B13C2 (space group R-3m), O substituting for B (next to 5 B and 1 C), 1 in 52
functional: LDA
remark: doubtful: it includes the strain energy of another functional's geometry
substitutional energy: -0.2 eV

tetragonal Ta4RhCo (space group P4/mcc), Cu(Co) center, on 1 of 4 sublattice sites
functional: r²SCAN+rVV10
mean density of states in a window of roughly ±0.4 eV centred on EF: 0.786 states/eV per atom

tetragonal Nb2Si(101) slab (space group I4/mcm), t_film = 3.9 Å
functional: HSE12s
computed E_gap: 0.0 eV

fluorite-type PtIn2, Mn(Pt) center, on 1 of 8 sublattice sites
functional: r²SCAN
mean density of states in a window of roughly ±0.4 eV centred on EF: 0.389 states/eV per atom
near-EF spin polarization: -4.91 %
total magnetization of the cell: 3.636 Bohr magnetons
maximum local spin moment: 3.847 Bohr magnetons

orthorhombic TiCo2NiSi2(100) slab (space group Pmn21), t_film = 5.4 Å
functional: HISS
computed E_gap: 0.0 eV

VMoC (space group P3m1), neutral V vacancy, 27-atom cell, from the pure elements
functional: HSE06
remark: doubtful: it includes the strain energy of another functional's geometry
E_f: 4.6 eV

TiTaCo2Al2Ni2 (space group Cm)
functional: PBEsol
atomic volume: 13 Å³ per atom

monoclinic CaCoF5 (space group C2/c), Sr(Ca) center, on 1 of 4 sublattice sites
functional: PBEsol+DMFT
remark: not the ground state
largest lasting magnetic moment of any d shell in the paramagnetic regime: 3.809 Bohr magnetons
largest instantaneous d-shell magnetic moment: 3.831 Bohr magnetons

trigonal Ni2CuAl2 (space group P3m1)
functional: HSE06
mean density of states in a window of roughly ±0.2 eV centred on EF: 0.369 states/eV per atom

tetragonal Ga2NP (space group P-4m2), neutral V(Ga) center (next to 4 P), 32-atom simulation cell
functional: r²SCAN
average outward displacement of the defect's nearest neighbors: -0.292 angstrom
maximum host-atom displacement: 0.304 angstrom

Zr5Ga3, (101)-oriented slab, thickness: approx. 7 Å
functional: HSE12s
work function: 3.7 eV

triclinic Lu4Hf3O12 (space group P-1), Se(O) center (site 6 of 6), on 1 of 24 sublattice sites
functional: HSE06
cell parameter a: 6.296 angstrom
unit-cell edge length b: 6.249 angstrom
c-axis lattice parameter: 6.675 angstrom
⟨d⟩ from the doped site to its 4 NNs: 2.614 angstrom
relative change in mean atomic volume: 3.462 %

V2WSi6 (space group C222)
functional: MACE-MPA-0 (machine-learned potential)
atomic volume: 13 Å³ per atom

cubic Cs3SO4F (space group P-43m), neutral H(i) center, pure-element reservoirs, 36-atom supercell
functional: r²SCAN
E_f: 2.5 eV

rhombohedral YTlSeTe (space group R3m), neutral Se(i) center, pure-element reservoirs, 28-atom supercell
functional: PBEsol
E_f: 0.6 eV

rhombohedral NbS2 (space group R3m), free-standing 2D crystal, 2-layer-thick film
functional: r²SCAN+D3(BJ)
energy of cleavage: 0.6 J/m²

trigonal TiMo2SiC4(11-20) slab (space group P3m1), t_film = 8.3 Å
functional: PBEsol
electron affinity χ: 4.2 eV

Si (space group C2/m), neutral Si vacancy (site 2 of 3), 54-atom cell
functional: r²SCAN
remark: doubtful: the moment doesn't fit the electron count, so bands are partly filled on this k-mesh
total magnetization of the cell: 1 Bohr magnetons
maximum local spin moment: 0.272 Bohr magnetons

Hg6SeTe5 (space group Pm)
functional: PBEsol
cell parameter a: 7.889 angstrom
unit-cell edge length b: 4.565 angstrom
c-axis lattice parameter: 11.16 angstrom

orthorhombic SrCaRu2O6 (space group Amm2), Cl(O) center (site 2 of 4), on 1 of 18 sublattice sites
functional: r²SCAN+rVV10
remark: doubtful: it includes the strain energy of another functional's geometry
substitutional energy: 2.7 eV

orthorhombic MnCoGe(010) slab, t_film = 7.4 Å
functional: r²SCAN
total magnetic moment per atom: 1.6 μ_B/atom

trigonal SrPt2B (space group P3212), Al(B) center, on 1 of 9 sublattice sites
functional: PBEsol
substitutional energy: -0.4 eV

hexagonal Hf6PdIn2 (space group P-62m), neutral H(i) center, 27-atom simulation cell
functional: HSE06
mean density of states in a window of roughly ±0.4 eV centred on EF: 0.604 states/eV per atom

monoclinic Ta2Nb2As5P3 (space group Cm), neutral As(Ta) center (next to 4 As, 1 Nb, 4 P and 2 Ta), pure-element reservoirs, 36-atom supercell
functional: r²SCAN+rVV10+SOC
E_f: 4.6 eV

rhombohedral LiLuTe2 (space group R-3m)
functional: LDA
hole effective mass mh* harmonically averaged over directions: 0.335 m₀

In3AlSb4 (space group P3m1), (11-20) surface, 4.5 Å film
functional: HSE06
electron affinity χ: 3.5 eV

hexagonal ZrTiCSe (space group P63mc), neutral V(C) center, pure-element reservoirs, 32-atom supercell
functional: MS0
remark: doubtful: it includes the strain energy of another functional's geometry
E_f: 2.9 eV

cubic ZrBi (space group P213), neutral N(i) center, Zr-rich limit, 32-atom supercell
functional: BEEF-vdW
remark: doubtful: it includes the strain energy of another functional's geometry
E_f: -0.6 eV

orthorhombic In4GaAs4Sb (space group Imm2), neutral V(As) center (site 2 of 4), 30-atom simulation cell
functional: HSE06
remark: doubtful
total magnetization of the cell: 0.500 Bohr magnetons
maximum local spin moment: 0.068 Bohr magnetons

tetragonal LaY4Ag(101) slab (space group P4/mmm), t_film = 10.4 Å
functional: r²SCAN
mean nearest-neighbour (NN) spacing: 3.236 angstrom
separation of the film's two opposite outermost atomic planes: 8.920 angstrom
shortest interatomic contact: 3.006 angstrom

Rb4CdCl6 (space group R-3c, no. 167), potassium substitutional on rubidium (8-fold site), substituted fraction x = 1/16
functional: HSE06
computed largest gap near EF: 5.332 eV
computed gap between the highest occupied and lowest unoccupied levels: 5.332 eV

BaCa (space group P4/nmm), (100) surface, 9.3 Å film
functional: HSE06
mean density of states in a window of roughly ±0.2 eV centred on EF: 0.980 states/eV per atom